Simulation summary

[r2SCAN+rVV10] anatase TiO2 co-doped with 1 Dy substituting for Ti and 1 interstitial H per 8 formula units, energetically preferred among sampled configurations, mechanically free, P1 structure, axes a ≤ b of the anatase parent cell (remark: not checked against measurements; includes local shifts around the defects): avg. Ti polar shift ∥ a = 0.013 Å, average polar shift of Ti in the b direction = 0.041 Å, average c-axis polar displacement of titanium atoms = 0.040 Å
[PBEsol] SrTiO3 (perovskite, 4 f.u. cell, 1 C in place of Ti), stress-free, space group P1, pseudocubic axes a ≤ b ≤ c (remark: not checked against measurements; omits the quantum motion that keeps real SrTiO3 non-polar; includes local shifts around the defects): avg. Ti polar shift ∥ a = 0.102 Å, average polar shift of Ti in the b direction = 0.148 Å, average c-axis polar displacement of titanium atoms = 0.066 Å
[r2SCAN+rVV10] TiO2:Pb,Ta (rutile, 1 Pb_Ti + 2 Ta_Ti in 8 f.u.), most stable ordering identified (Cm), optimized at zero stress, undistorted rutile axes labeled so that a ≤ b (remark: not checked against measurements; undoped rutile TiO2 comes out much too soft; includes local shifts around the defects): avg. Ti polar shift ∥ a = 0.119 Å, average polar shift of Ti in the b direction = 0.119 Å, average c-axis polar displacement of titanium atoms = 0.052 Å
[PBEsol] perovskite cell of 8 SrTiO3 units with co-substitution of 6 Sr by Y and 6 Ti by Al, single SQS cell, stress σ = 0, SG Pm, pseudocubic setting with a ≤ b ≤ c (remark: not checked against measurements; omits the quantum motion that keeps real SrTiO3 non-polar; includes local shifts around the defects): avg. Ti polar shift ∥ a = 0.000 Å, average polar shift of Ti in the b direction = 0.019 Å, average c-axis polar displacement of titanium atoms = 0.008 Å, ionic polarization P_ion (nominal charges) = 1.1 μC/cm²
[PBEsol] perovskite SrTiO3 with 1 Sr vacancy and 1 O vacancy in 4 formula units, lowest arrangement found, stress-free, space group P1, pseudocubic axes a ≤ b ≤ c (remark: not checked against measurements; functionals disagree on whether it's polar; omits the quantum motion that keeps real SrTiO3 non-polar; includes local shifts around the defects): avg. Ti polar shift ∥ a = 0.064 Å, average polar shift of Ti in the b direction = 0.156 Å, average c-axis polar displacement of titanium atoms = 0.038 Å
[PBEsol] SrTiO3 (perovskite, 4 f.u. cell, 3 Ba in place of Sr), lowest arrangement found, (001) film clamped to the lattice of SrRuO3, space group P4mm, pseudocubic axes a ≤ b (remark: not checked against measurements; for one orientation of the dopants; omits the quantum motion that keeps real SrTiO3 non-polar; includes local shifts around the defects): avg. Ti polar shift ∥ a = 0.000 Å, average polar shift of Ti in the b direction = 0.000 Å, average c-axis polar displacement of titanium atoms = 0.170 Å
[LDA] CaTiO3 (perovskite, 8 f.u. cell, 1 Mg in place of Ca), stress-free, space group Pm, pseudocubic axes a ≤ b ≤ c (remark: not checked against measurements; includes local shifts around the defects): avg. Ti polar shift ∥ a = 0.001 Å, average polar shift of Ti in the b direction = 0.000 Å, average c-axis polar displacement of titanium atoms = 0.049 Å
[LDA] 4-formula-unit perovskite SrTiO3 cell containing 2 Na in place of Sr and 1 vacant O site, zero-stress geometry with Cm symmetry, lowest-energy atomic arrangement found, axes chosen so that a_pc ≤ b_pc ≤ c_pc (remark: not checked against measurements; omits the quantum motion that keeps real SrTiO3 non-polar; includes local shifts around the defects): avg. Ti polar shift ∥ a = 0.000 Å, average polar shift of Ti in the b direction = 0.144 Å, average c-axis polar displacement of titanium atoms = 0.103 Å, ionic polarization P_ion (nominal charges) = 23.9 μC/cm²
[r2SCAN+rVV10] rutile TiO2 supercell (8 formula units) containing 1 oxygen vacancy and 2 La substituting for Ti, lowest-energy configuration found, relaxed to zero stress, space group P1, parent rutile axes with a ≤ b (remark: not checked against measurements; the rutile cell is probably only metastable; the rutile cell is partly reconstructed; undoped rutile TiO2 comes out much too soft; includes local shifts around the defects): avg. Ti polar shift ∥ a = 0.028 Å, average polar shift of Ti in the b direction = 0.021 Å, average c-axis polar displacement of titanium atoms = 0.056 Å, ionic polarization P_ion (nominal charges) = 8.8 μC/cm²
[LDA] CaTiO3 (perovskite, 8 f.u. cell, 3 Sn in place of Ti), one special quasirandom structure, stress-free, space group P1, pseudo-cubic axes ordered a ≤ b ≤ c (remark: not checked against measurements; includes local shifts around the defects): avg. Ti polar shift ∥ a = 0.022 Å, average polar shift of Ti in the b direction = 0.017 Å, average c-axis polar displacement of titanium atoms = 0.025 Å
[r2SCAN+rVV10] SrTiO3 (perovskite, 4 f.u. cell, 1 Zr in place of Ti), P1 phase under (111) epitaxial strain of 0%, referred to pseudocubic axes a ≤ b ≤ c (remark: not checked against measurements; for one orientation of the dopants; omits the quantum motion that keeps real SrTiO3 non-polar; includes local shifts around the defects): avg. Ti polar shift ∥ a = 0.044 Å, average polar shift of Ti in the b direction = 0.042 Å, average c-axis polar displacement of titanium atoms = 0.083 Å
[PBEsol] anatase-type TiO2 with Ti-site co-doping by 1 Ga and 1 P per 8 formula units, energetically preferred among sampled configurations, mechanically free, P1 structure, axes a ≤ b of the anatase parent cell (remark: not checked against measurements; includes local shifts around the defects): avg. Ti polar shift ∥ a = 0.017 Å, average polar shift of Ti in the b direction = 0.020 Å, average c-axis polar displacement of titanium atoms = 0.018 Å